Q: What does PET-MAD-S 1.6 (machine-learned potential) give for a neutral lead-on-selenium antisite in Pb3S2Se (space group Immm) (30-site supercell, all Δμ = 0 relative to the elemental phases)?
A: The defect formation energy is 2.99 eV.